Relaxed structures from a DFT study of AlCl4 adsorbed on Al-terminated D023-ZrAl3(110)

They can include metastable forms and reference structures, such as a clean host or a free molecule. Learned potentials proposed many of the starting structures, and made any amorphous part.

A slab (Al67Cl4Zr18), relaxed in rev-vdW-DF2 with the first 48 atoms held:
89
Lattice="12.1265 0 0 -0.2084 12.1247 0 0 0 27.5" pbc="T T F"
Al 6.063 0 6
Al 0.993 1.01 6
Al 8.05 2.021 6
Al 2.979 3.031 6
Al 10.036 4.042 6
Al 4.966 5.052 6
Al -0.104 6.062 6
Al 6.952 7.073 6
Al 1.882 8.083 6
Al 8.938 9.094 6
Al 3.869 10.104 6
Al 10.925 11.114 6
Al 3.529 0.505 7.417
Zr 10.662 1.439 7.417
Zr 5.437 2.602 7.417
Al 0.444 3.537 7.417
Al 7.502 4.546 7.417
Zr 2.508 5.481 7.417
Zr 9.41 6.644 7.417
Al 4.416 7.579 7.417
Al 11.474 8.588 7.417
Zr 6.481 9.523 7.417
Zr 1.256 10.685 7.417
Al 8.389 11.62 7.417
Al 6.063 0 8.834
Al 0.993 1.01 8.834
Al 8.05 2.021 8.834
Al 2.979 3.031 8.834
Al 10.036 4.042 8.834
Al 4.966 5.052 8.834
Al -0.104 6.062 8.834
Al 6.952 7.073 8.834
Al 1.882 8.083 8.834
Al 8.938 9.094 8.834
Al 3.869 10.104 8.834
Al 10.925 11.114 8.834
Zr 3.451 0.581 10.25
Al 10.584 1.516 10.25
Al 5.515 2.525 10.25
Zr 0.522 3.46 10.25
Zr 7.423 4.623 10.25
Al 2.43 5.558 10.25
Al 9.488 6.567 10.25
Zr 4.495 7.502 10.25
Zr 11.396 8.665 10.25
Al 6.403 9.599 10.25
Al 1.334 10.608 10.25
Zr 8.467 11.543 10.25
Al 6.064 0.004 11.605
Al 8.046 2.019 11.605
Al 10.028 4.045 11.562
Al -0.098 6.064 11.582
Al 1.88 8.077 11.582
Al 3.865 10.111 11.562
Al 0.986 1.008 11.683
Al 2.973 3.013 11.705
Al 4.984 5.059 11.705
Al 6.955 7.08 11.683
Al 8.952 9.12 11.721
Al 10.899 11.1 11.721
Zr 10.639 1.461 13.042
Zr 9.436 6.648 13.031
Zr 6.459 9.546 13.042
Zr 1.252 10.659 13.031
Zr 5.444 2.595 13.072
Zr 2.525 5.465 13.059
Al 3.453 0.558 13.343
Al 7.447 4.622 13.343
Al 0.534 3.45 13.44
Al 4.505 7.49 13.439
Al 11.406 8.655 13.43
Al 8.388 11.622 13.447
Al 10.075 4.069 14.196
Al -0.079 6.059 14.232
Al 1.886 8.059 14.232
Al 3.842 10.064 14.196
Al 8.075 2.093 14.365
Al 5.783 12.098 14.366
Al 0.963 0.962 14.455
Al 7 7.104 14.454
Al 8.937 9.134 14.533
Al 10.884 11.115 14.533
Al 2.976 3.034 14.613
Al 4.963 5.056 14.613
Al 5.544 2.498 15.94
Cl 5.588 0.222 16.689
Cl 7.82 2.492 16.69
Cl 3.228 2.516 16.867
Cl 5.488 4.815 16.865

A slab (Al67Cl4Zr18), relaxed in rev-vdW-DF2 with the first 48 atoms held:
89
Lattice="12.1265 0 0 -0.2084 12.1247 0 0 0 27.5" pbc="T T F"
Al 6.063 0 6
Al 0.993 1.01 6
Al 8.05 2.021 6
Al 2.979 3.031 6
Al 10.036 4.042 6
Al 4.966 5.052 6
Al -0.104 6.062 6
Al 6.952 7.073 6
Al 1.882 8.083 6
Al 8.938 9.094 6
Al 3.869 10.104 6
Al 10.925 11.114 6
Al 3.529 0.505 7.417
Zr 10.662 1.439 7.417
Zr 5.437 2.602 7.417
Al 0.444 3.537 7.417
Al 7.502 4.546 7.417
Zr 2.508 5.481 7.417
Zr 9.41 6.644 7.417
Al 4.416 7.579 7.417
Al 11.474 8.588 7.417
Zr 6.481 9.523 7.417
Zr 1.256 10.685 7.417
Al 8.389 11.62 7.417
Al 6.063 0 8.834
Al 0.993 1.01 8.834
Al 8.05 2.021 8.834
Al 2.979 3.031 8.834
Al 10.036 4.042 8.834
Al 4.966 5.052 8.834
Al -0.104 6.062 8.834
Al 6.952 7.073 8.834
Al 1.882 8.083 8.834
Al 8.938 9.094 8.834
Al 3.869 10.104 8.834
Al 10.925 11.114 8.834
Zr 3.451 0.581 10.25
Al 10.584 1.516 10.25
Al 5.515 2.525 10.25
Zr 0.522 3.46 10.25
Zr 7.423 4.623 10.25
Al 2.43 5.558 10.25
Al 9.488 6.567 10.25
Zr 4.495 7.502 10.25
Zr 11.396 8.665 10.25
Al 6.403 9.599 10.25
Al 1.334 10.608 10.25
Zr 8.467 11.543 10.25
Al 6.06 -0.001 11.582
Al 8.05 2.024 11.582
Al 10.036 4.042 11.586
Al 12.021 6.06 11.586
Al 1.884 8.084 11.586
Al 3.868 10.103 11.586
Al 1.007 1.024 11.71
Al 2.968 3.018 11.719
Al 4.979 5.064 11.719
Al 6.939 7.058 11.71
Al 8.946 9.101 11.706
Al 10.918 11.107 11.706
Zr 10.661 1.446 13.04
Zr 5.454 2.586 13.045
Zr 2.495 5.494 13.042
Zr 9.409 6.64 13.048
Zr 6.474 9.523 13.039
Zr 1.26 10.686 13.048
Al 3.477 0.563 13.414
Al 0.504 3.486 13.409
Al 7.442 4.597 13.414
Al 4.469 7.519 13.409
Al 11.365 8.695 13.497
Al 8.492 11.519 13.489
Al 8.062 2.004 14.237
Al 10.037 4.04 14.237
Al 12.015 6.075 14.235
Al 1.869 8.09 14.235
Al 3.87 10.103 14.236
Al 5.871 12.112 14.237
Al 1.022 1.043 14.502
Al 2.977 3.027 14.527
Al 4.97 5.055 14.527
Al 6.92 7.043 14.502
Al 8.886 9.053 14.63
Al 10.965 11.167 14.63
Cl 8.747 8.877 17.085
Cl 11.146 11.293 17.084
Cl 7.94 0.16 17.283
Al 9.159 10.868 17.988
Cl 9.352 10.677 20.067
